Formula; Space group; Case; Method; Remark; Result
SiO₂ on Si₀.₇₅Ge₀.₂₅(001) with the in-plane lattice parameter of the Si₀.₇₅Ge₀.₂₅ fixed to that of Si; -; Si dangling bond (backed by two Si and one Ge, a model of the Pb1 centre) with added F near the interface, 1.0 Å deep in Si₀.₇₅Ge₀.₂₅, measured from interface 1; HISS; "one site in one model; the site was built around H, so may be tight; a lower structure may be missing; not checked against measurements"; "passivation reaction energy (negative if exothermic) exchanging atoms with F2 molecules (Fermi level at mid-gap of Si0.75Ge0.25) -4.82 eV; passivation reaction energy (negative if exothermic) from HF, releasing 1/2 H2 (Fermi level at mid-gap of Si0.75Ge0.25) -1.77 eV"
adsorbed CH₂OH on Me-amd-precovered (2.5 nm⁻²) Rh(111); -; 1.57 nm² cell, Me-amd: N,N'-dimethylacetamidinate; r²SCAN+rVV10//rev-vdW-DF2; "the same calculation in rev-vdW-DF2 missed its lab check on clean surfaces; the slab's lower magnetic state isn't used; the clean surface's cell may differ in width"; change in adsorption energy from the clean surface (positive if weaker) 0.00 eV
MgZnO₂:Al (space group Pmc2₁) with Al substituting 6.25% of Mg, [Al_Mg] = 1.3×10²¹ cm⁻³; -; ordered alloy supercell, periodic charge-neutral doping, pristine r2SCAN lattice constants, SOC not included; LAK on r²SCAN geometries; not checked against measurements; "band velocity relative to the undoped band's (corrected for the array's band folding, at the Fermi surface) 0.99; spectral weight kept by the unfolded band (at the Fermi surface) 99 %; share of the band on Al (at the Fermi surface) 1.1 %; share of the band on the replaced atom before doping (at the Fermi surface) 0.6 %"
germanium; Fd-3m; Pd_Ge at the 30° Shockley partial, Burgers vector 1/6⟨112⟩, line along ⟨110⟩, glide plane (111), core structure: glide set, with its core atoms paired along the line, one defect per 16.1 Å of line; HSE06 on r²SCAN geometries; "not checked against measurements; an electronic state is unsure"; "most stable charge state (at the core, Fermi level at mid-gap) -1 e; most stable charge state (in the bulk, Fermi level at mid-gap) 0.00 e; transition level above the bulk valence band (0/-1, at the core) 0.32 eV; transition level above the bulk valence band (-1/-2, at the core) 0.45 eV; transition level above the bulk valence band (+1/0, in the bulk) 0.07 eV; transition level above the bulk valence band (0/-1, in the bulk) 0.44 eV"
aqueous cleavage of the Si-H bond of Si(OH)-H on an edge of a ten-atom cage cut from silicon and capped with H, as on a (100) face (a cluster model of silicon) by HF2⁻ with NH4⁺; -; with 3 extra waters treated explicitly, 1 mol L⁻¹ preassembled etchant, direct pathway involving no adduct; r²SCAN-D4/SMD//B3LYP-D4; "this method missed its lab check; the change with temperature is unreliable"; log10 of the Eyring rate per bond in s⁻¹ (80 °C, 1 mol/L of preassociated etchant) -0.2
Mo(CH₂CHCHCH₂)₂ + H₂O → MoH(CH₂CHCHCH₂)₂(OH) (gas phase, oxidative addition); -; -; r²SCAN-D4//ωB97X-D3(BJ); the same calculation in ωB97M-V missed its lab check on activation energies; activation enthalpy at 298 K (from separated reactants, singlet path) 47.9 kJ/mol
a Si dangling bond (backed by two C and one N) with added SH near the interface of nitrided SiO2 on 4H-SiC(11-20); -; 0.7 Å into the 4H-SiC from interface 2; r2SCAN; "one site in one model; this method missed its lab check"; "S-H bond length (charge state 0) 1.348 Å; harmonic S-H stretch wavenumber (charge state 0) 2566 cm-1; anharmonic S-H stretch wavenumber (charge state 0) 2423 cm-1; harmonic S-D stretch wavenumber (charge state 0) 1842 cm-1; anharmonic S-D stretch wavenumber (charge state 0) 1769 cm-1"
first transition state in the aqueous oxidation of the Si-H bond of SiH(GeH3)(OH)-H (a cluster model of SiGe) by peracetic acid; -; "3 further explicit waters, etchant at 1 mol/L, multistep oxidation; at this point: Si-O forms and 2 H transfers"; ωB97M-V/SMD//B3LYP-D4; -; "Si-H Wiberg bond order (bond to the leaving group) 0.88; intrinsic atomic orbital charge on the central Si 0.89 e; intrinsic atomic orbital charge on the leaving H -0.19 e; Si-O Wiberg bond order (forming bond) 0.36"
the reaction SiI3OH* → SiI3* + OH* on Si-terminated Mo5Si3(110); -; -; RPBE//rev-vdW-DF2; "the path may rise further; only an estimate, as no saddle converged"; energy of the transition state relative to the gas-phase reactant 0.42 eV
polar orthorhombic Hf₀.₅Zr₀.₅O₂ (space group Pca2_1) with 6.25% of the cations replaced by Y and 6.25% by P; -; mechanically free, single Hf₁₄Zr₁₄Y₂P₂O₆₄ SQS, monodomain, long axis as 1, polarization as 3, sign of P taken from the fluorite reference; PBEsol; not checked against measurements; "piezoelectric constant e31 -1.17 C/m²; piezoelectric constant e32 -1.43 C/m²; piezoelectric constant e15 0.02 C/m²; piezoelectric constant e24 0.76 C/m²"
Al₂O₃ film on the GaN(0001) substrate; -; "Ga vacancy (charge -3; 3.4 Å into the GaN from the interface at the Ga face (0001) of GaN; nearest its centre are N at 2.1 Å, N at 2.2 Å and N at 2.2 Å) in a stack"; PBEsol on HSE06 geometries; "atoms' shifts narrowly missed their lab check; one small model of the interface; the glass has partly ordered; includes a wider rearrangement of the stack"; "initial-state Ga 2p binding-energy shift caused by the defect (mean over 3 atoms 3.2 Å from the defect's centre, the 3rd highest in value of 3 sorts there) -1.27 eV; initial-state Ga 2p binding-energy shift caused by the defect (mean over 2 atoms 3.2 Å from the defect's centre, the 2nd highest in value of 3 sorts there) -1.21 eV; initial-state Ga 2p binding-energy shift caused by the defect (one atom 3.2 Å from the defect's centre, the highest in value of 3 sorts there) -1.10 eV; initial-state N 1s binding-energy shift caused by the defect (one atom 3.3 Å from the defect's centre) -1.02 eV"
O vacancy near the interface of amorphous Al₂O₃ on one-layer WSe₂; -; at a depth of 4.3 Å in amorphous Al₂O₃ from interface 2, 3-fold coordinated by Al; r²SCAN+rVV10; "one site in one model; one charge is only metastable; includes a wider rearrangement of the stack; the defect moves or rebonds away from this site; not converged with the cell's size; a lower structure may be missing; the same calculation in HSE06 missed its lab check"; transition level above valence band of monolayer WSe2 (+2/+1) 2.63 eV
amorphous In-Ga oxide (In:Ga = 1:1); -; "Ga atom (bonded to 5 O; 3.67 Å from the defect) at an O vacancy holding two H (charge +2; as one H on metal and a hydroxyl; the missing O was bonded to 2 In and 1 Ga; nearest metals Ga at 1.8 Å, In at 2.3 Å, In at 2.9 Å, In at 3.7 Å and Ga at 3.7 Å)"; r2SCAN; "not checked against measurements; a learned potential made the glass; without the cell's charged background, about 0.2 eV higher per unit of positive charge; with the core hole its sign may differ"; "initial-state Ga 1s binding-energy shift (relative to its element's mean in the defect-free film) 0.25 eV; initial-state Ga 1s binding-energy shift (relative to the same atom without the defect) 0.37 eV"
a free-standing (001) film of 6 cation layers cut from monoclinic (P21/c) HfO2; -; 2×1 cell, bare, doped with 1 Al for Hf and 1 F for O per 53 Å² cell, dopants in the second cation layer; r²SCAN+rVV10; not checked against measurements; "mean change on doping in the bond vectors of cation layer 1 (counted from the face near the dopants) 0.12 Å; mean change on doping in the bond vectors of cation layer 2 (counted from the face near the dopants) 0.23 Å; mean change on doping in the bond vectors of cation layer 3 (counted from the face near the dopants) 0.04 Å; mean change on doping in the bond vectors of cation layer 4 (counted from the face near the dopants) 0.01 Å; mean change on doping in the bond vectors of cation layer 5 (counted from the face near the dopants) 0.01 Å; mean change on doping in the bond vectors of cation layer 6 (counted from the face near the dopants) 0.00 Å"
initially bare β-Si3N4(10-10), after adsorbing 6.0 H per nm²; -; 1.32 nm² cell; r²SCAN+rVV10; a rebuilt layer, which a real surface needn't reach; shift of the vacuum level from the unmodified surface (against the potential deep in the slab) -1.07 eV
alpha-aluminum(III) oxide; R-3c; vanadium-on-Al substitution, most stable geometry for each charge state; HSE06; "the supercell may bias an open shell's anisotropy; not checked against measurements"; "slope of the formation energy with tensile biaxial strain in the (001) plane (charge -1, Fermi level at the valence band top) -275 meV/%; slope of the formation energy with tensile strain under uniaxial stress along [100] (charge -1, Fermi level at the valence band top) -96 meV/%"